{"formula": "MoP", "sg": "Pnma, No. 62", "xc": "rMS-RPBEl", "remark": "doubtful: the average over energy may be far from the value at the Fermi level itself, and can even change the other way", "density of electronic states g(E) within roughly 0.4 eV on either side of the Fermi level [states/eV per atom]": 0.542}
{"formula": "Y3GaC", "sg": "Pm-3m, No. 221", "xc": "DFT-PBEsol", "calculated E_gap [eV]": 0.00}
{"formula": "Fe6AlGa", "sg": "Pmmm, No. 47", "case": "3/3 SL", "xc": "DFT-HSE06", "remark": "doubtful: the cells may be in different spin or electronic states, so their differences needn't come from the stated change", "density of electronic states g(E) within roughly 0.4 eV on either side of the Fermi level [states/eV per atom]": 0.389, "degree of spin polarisation around E_F [%]": -38.80, "maximum local spin moment [Bohr magnetons]": 3.038}
{"formula": "Ti2ZnCdMg4", "sg": "P4/mmm, No. 123", "case": "1/1 SL", "xc": "DFT (LDA)", "remark": "not the ground state; doubtful: it includes the strain energy of another functional's geometry", "formation energy [eV per atom]": 0.03}
{"formula": "CaMgNbN3", "sg": "C2, No. 5", "xc": "DFT-r2SCAN", "V/N [A^3/atom]": 14.0}
{"formula": "InAlNAs", "sg": "P3m1", "xc": "DFT (LDA)", "density of electronic states g(E) within roughly 0.4 eV on either side of the Fermi level [states/eV per atom]": 0.104}
{"formula": "IrFe2Co2Ni", "sg": "P2, No. 3", "case": "1/1 SL", "xc": "TASK", "density of electronic states g(E) within roughly 0.4 eV on either side of the Fermi level [states/eV per atom]": 0.767, "degree of spin polarisation around E_F [%]": -58.71, "maximum local spin moment [Bohr magnetons]": 3.030}
{"formula": "ScAlN2", "sg": "Pmc21, No. 26", "xc": "AM05", "m_e* [m₀]": 0.63}
{"formula": "VIrNiSi3", "sg": "R3m, No. 160", "xc": "DFT-r2SCAN", "remark": "doubtful: the gap is so narrow that the bands may be inverted", "m_e* [m₀]": 2.77}
{"formula": "rock-salt MgSe", "xc": "rSCAN", "V/N [A^3/atom]": 20.3}
{"formula": "CrMnAsP", "sg": "Pm, No. 6", "case": "1/1 SL", "xc": "PBEsol+DMFT", "calculated E_gap [eV]": 0.00}
{"formula": "KTaO3", "sg": "Pm-3m, No. 221", "xc": "DFT-r2SCAN", "m_e* [m₀]": 0.42, "measured": "electron mass 0.8 m_e (perovskite, density-of-states, Seebeck coefficient)"}
{"formula": "TiBr2I2", "sg": "Cmmm, No. 65", "xc": "HSE06+D3", "lattice constant a [angstrom]": 8.602, "lattice constant b [angstrom]": 10.01, "cell parameter along the c axis [angstrom]": 3.925, "ρ [g/cc]": 4.536, "average nearest-neighbor distance [angstrom]": 2.554, "average distance between each Br atom and its closest neighbour [angstrom]": 2.395}
{"formula": "SiGeO4", "sg": "P21, No. 4", "case": "2/2 SL", "xc": "DFT-PBEsol", "V/N [A^3/atom]": 14.8}
{"formula": "K6OSeS", "sg": "P-3m1", "case": "2 + 2 superlattice", "xc": "DFT-HSE06", "photon energy at which the absorption coefficient reaches 10 μm⁻¹ [eV]": 3.964, "reflectance at 589 nm [%]": 9.490, "n(589 nm)": 1.890, "optical extinction coefficient at a wavelength of 589 nm": 0.000, "n(193 nm)": 2.371, "optical extinction coefficient at a wavelength of 193 nm": 1.278}
{"formula": "BaSrO2", "sg": "P-6m2, No. 187", "case": "3/3 SL", "xc": "rigid-ion Morse (force field)", "V/N [A^3/atom]": 18.9}
{"formula": "Cr2Co2AlGa", "sg": "Aem2, No. 39", "case": "2/2 SL", "xc": "DFT-PBEsol", "mean bond length at the Ga site for 12-fold coordination [angstrom]": 2.576}
{"formula": "ZrMnZn3Hg", "sg": "R3m, No. 160", "xc": "DFT-HSE06", "net spin moment [μB per atom]": 0.32}
{"formula": "Sr2Ni4GaGe", "sg": "Pmm2, No. 25", "case": "1/1 SL", "xc": "DFT-r2SCAN", "remark": "doubtful: the average over energy may be far from the value at the Fermi level itself, and can even change the other way", "density of electronic states g(E) within roughly 0.4 eV on either side of the Fermi level [states/eV per atom]": 0.453}
{"formula": "Ga2Al2PAs3", "sg": "Pmm2", "xc": "DFT-HSE06", "calculated E_gap [eV]": 1.98}
{"formula": "D03 TaW3", "xc": "AM05", "remark": "doubtful: it includes the strain energy of another functional's geometry", "formation energy [eV per atom]": -0.07}
{"formula": "V2CoNiSi2", "sg": "P-3m1, No. 164", "case": "2/2 SL", "xc": "DFT-r2SCAN", "ρ [g/cc]": 6.504, "average nearest-neighbor distance [angstrom]": 2.375, "lattice constant a [angstrom]": 3.974, "cell parameter along the c axis [angstrom]": 10.29, "mean bond length at the Ni site for 3-fold coordination [angstrom]": 2.305, "mean bond length at the Co site for 3-fold coordination [angstrom]": 2.308}
{"formula": "RuBC", "sg": "P21/m, No. 11", "case": "2/2 SL", "xc": "AM05", "density of electronic states g(E) within roughly 0.4 eV on either side of the Fermi level [states/eV per atom]": 0.421}
{"formula": "FeRuSi4", "sg": "P4/mmm, No. 123", "case": "1/1 SL", "xc": "RPA@r²SCAN", "formation energy [eV per atom]": -0.26}